Computed values

| Compound | Case | Method | Remark | Result |
|---|---|---|---|---|
| amorphous In-Ga-Zn oxide (In:Ga:Zn = 1:3:2) | O atom (bonded to 1 In and 2 Ga; 2.75 Å from the defect) at an O vacancy holding one H (charge +1; as H on metal; the missing O was bonded to 3 Ga and 1 Zn; nearest metals Ga at 1.8 Å, Ga at 2.2 Å, Ga at 2.3 Å, Zn at 2.3 Å and Ga at 2.9 Å) | DFT (r2SCAN) | such values missed their lab check; a learned potential made the glass | NQCC C_Q for ¹⁷O 5.46 MHz; EFG asymmetry parameter η 0.19 |
| a-In–Ga–Zn–O with cation ratio In:Ga:Zn = 1:3:6 | O atom (bonded to 2 Ga and 1 Zn at 1.82 to 2.04 Å) (the higher in coupling of 2 such), defect-free, quenched sample 1 | r²SCAN with semicore states | such values missed their lab check; a learned potential made the glass | NQCC C_Q for ¹⁷O 5.53 MHz |
| amorphous In-Ga oxide (In:Ga = 1:5) | O atom (of a hydroxyl; neighbours Ga at 2.00 Å (which has 4 O), In at 2.05 Å (6 O); H at 0.979 Å; 0.98 Å from the defect) at interstitial H (charge -1; as a hydroxyl; nearest metals Ga at 2.5 Å, In at 2.6 Å, Ga at 2.7 Å, Ga at 3.0 Å and Ga at 3.1 Å) | DFT (r2SCAN) | such values missed their lab check; a learned potential made the glass; metals trap two of the electrons, and in HSE06 such forms are almost never as stable as charge +1; the sign means little, as η is near 1 | NQCC C_Q for ¹⁷O -6.09 MHz; EFG asymmetry parameter η 0.99 |
| amorphous In-Ga oxide (In:Ga = 1:2) | O atom (bonded to 1 In and 3 Ga; 3.57 Å from the defect) at interstitial H (charge -1; as a hydroxyl; nearest metals Ga at 2.3 Å, Ga at 2.5 Å, In at 2.7 Å, Ga at 2.9 Å and In at 3.1 Å) | LAK on r²SCAN geometries | such values missed their lab check; a learned potential made the glass; metals trap two of the electrons, and in HSE06 such forms are almost never as stable as charge +1 | NQCC C_Q for ¹⁷O 3.25 MHz |
| InGaZnO4 (amorphous, quench rate = 270 K/ps) | O atom (bonded to 2 In and 1 Zn; 3.08 Å from the defect) at an O vacancy holding two H (charge 0; as two H on metals; the missing O was bonded to 3 Zn; nearest metals Zn at 1.6 Å, Zn at 2.1 Å, Zn at 2.3 Å, Zn at 3.1 Å and In at 3.7 Å) | LAK on r²SCAN geometries | such values missed their lab check; a learned potential made the glass | NQCC C_Q for ¹⁷O 3.35 MHz |
| amorphous Ga-Zn oxide (Ga:Zn = 5:1) | O atom (bonded to 3 Ga at 1.87 to 1.97 Å), defect-free, quenched sample 2 | DFT (r2SCAN) | such values missed their lab check; a learned potential made the glass | NQCC C_Q for ¹⁷O 6.31 MHz; EFG asymmetry parameter η 0.34 |
| a-InGaO (In:Ga = 2:1) | O atom (bonded to 3 In at 2.07 to 2.10 Å), defect-free, quenched sample 2 | r²SCAN with semicore states | such values missed their lab check; a learned potential made the glass | NQCC C_Q for ¹⁷O 3.18 MHz |
| a-In–Ga–Zn–O with cation ratio In:Ga:Zn = 1:1:4 | O atom (bonded to 2 In and 2 Zn; 2.60 Å from the defect) at an O vacancy holding one H (charge +1; as H on metal; the missing O was bonded to 1 In, 1 Ga and 1 Zn; nearest metals In at 1.8 Å, Zn at 2.5 Å, Ga at 2.6 Å, In at 3.2 Å and Zn at 3.4 Å) | HSE06 on r²SCAN geometries | such values missed their lab check; a learned potential made the glass | NQCC C_Q for ¹⁷O 3.30 MHz |
| amorphous In-Ga-Zn oxide (In:Ga:Zn = 1:2:1) | O atom (bonded to 2 Ga and 1 Zn; 3.57 Å from the defect) at interstitial H (charge -1; as a hydroxyl; nearest metals Ga at 2.3 Å, In at 2.5 Å, Ga at 2.6 Å, In at 2.8 Å and Ga at 2.9 Å) | HSE06 on r²SCAN geometries | such values missed their lab check; a learned potential made the glass; it may ionize in a larger cell; metals trap two of the electrons, and in HSE06 such forms are almost never as stable as charge +1; includes a lasting rearrangement of the glass | NQCC C_Q for ¹⁷O 5.48 MHz |
| a-In–Ga–Zn–O with cation ratio In:Ga:Zn = 2:1:3 | O atom (bonded to 2 In, 1 Ga and 1 Zn at 1.86 to 2.35 Å), defect-free, quenched sample 1 | DFT (r2SCAN) | such values missed their lab check; a learned potential made the glass | NQCC C_Q for ¹⁷O -3.31 MHz; EFG asymmetry parameter η 0.84 |
| a-InZnO (In:Zn = 5:1) | O atom (bonded to 3 In and 1 Zn; to 2 In and 2 Zn without the defect; 2.86 Å from the defect) at an O vacancy holding one H (charge +1; as H on metal; the missing O was bonded to 4 In and 1 Zn; nearest metals Zn at 1.9 Å, In at 2.4 Å, In at 2.6 Å, In at 2.8 Å and In at 2.8 Å) | HSE06 on r²SCAN geometries | such values missed their lab check; a learned potential made the glass | NQCC C_Q for ¹⁷O -2.50 MHz |
| a-In–Ga–Zn–O with cation ratio In:Ga:Zn = 2:3:1 | O atom (bonded to 1 In and 2 Ga; 2.95 Å from the defect) at interstitial H (charge -1; as a hydroxyl; nearest metals Zn at 2.5 Å, Ga at 2.6 Å, In at 2.8 Å, In at 2.9 Å and In at 3.0 Å) | HSE06 on r²SCAN geometries | such values missed their lab check; a learned potential made the glass; metals trap two of the electrons, and in HSE06 such forms are almost never as stable as charge +1; includes a lasting rearrangement of the glass | NQCC C_Q for ¹⁷O 5.12 MHz |
| amorphous In-Ga-Zn oxide (In:Ga:Zn = 4:2:3) | O atom (bonded to 2 In and 2 Ga; 3.32 Å from the defect) at interstitial H (charge -1; as H on metal; nearest metals In at 1.8 Å, In at 2.2 Å, Zn at 2.4 Å, In at 2.5 Å and In at 3.1 Å) | HSE06 on r²SCAN geometries | such values missed their lab check; a learned potential made the glass; usually not the lowest form at this charge | NQCC C_Q for ¹⁷O -2.35 MHz |
| a-GaZnO (Ga:Zn = 1:5) | O atom (bonded to 1 Ga and 3 Zn; 3.78 Å from the defect) at interstitial H (charge +1; as a hydroxyl; nearest metals Zn at 2.3 Å, Zn at 2.4 Å, Zn at 2.5 Å, Zn at 2.7 Å and Zn at 3.0 Å) | DFT (r2SCAN) | such values missed their lab check; a learned potential made the glass | NQCC C_Q for ¹⁷O -1.30 MHz; EFG asymmetry parameter η 0.22 |
| amorphous In-Ga-Zn oxide (In:Ga:Zn = 2:1:2) | O atom (bonded to 4 In; 3.45 Å from the defect) at an O vacancy (charge 0; the missing O was bonded to 1 In, 1 Ga and 2 Zn; nearest metals Zn at 1.5 Å, Ga at 1.7 Å, In at 1.9 Å, Zn at 2.6 Å and Zn at 3.6 Å) | HSE06 on r²SCAN geometries | such values missed their lab check; a learned potential made the glass | NQCC C_Q for ¹⁷O -2.70 MHz |
| a-In–Ga–Zn–O with cation ratio In:Ga:Zn = 10:1:1 | O atom (bonded to 3 In; 2.83 Å from the defect) at an O vacancy (charge +2; the missing O was bonded to 3 In; nearest metals In at 2.3 Å, In at 2.3 Å, In at 2.5 Å, In at 3.1 Å and In at 3.2 Å) | HSE06 on r²SCAN geometries | such values missed their lab check; a learned potential made the glass | NQCC C_Q for ¹⁷O 5.31 MHz |